Calculated properties

With r2SCAN, we obtain for interstitial P diffusion in Ni2Al3 in P-3m1 (at rest P takes a site of Al and pushes that atom out, at the highest saddle for diffusion within the (001) plane, P next to 3 Ni and 6 Al, host Al displaced off the lattice sites) a lower local-mode energy ħω_⊥ of phosphorus transverse to the path (frozen host) of 34 meV and a higher vibrational energy ħω of P perpendicular to the migration path (host atoms fixed) of 39 meV.
Calculations on P bound to the Ni vacancy in trinickel aluminide in Pm-3m (P next to 8 Ni and 4 Al) with r2SCAN (remark: run without spin, though r2SCAN would give the crystal moments) yield an energy quantum of the softest of the three localised phosphorus vibrations with the host held fixed of 27 meV, a second-lowest of the three local vibrational mode energies of P (host atoms fixed) of 32 meV and an energy of the highest of the three local vibrational modes of P in a frozen host lattice of 32 meV.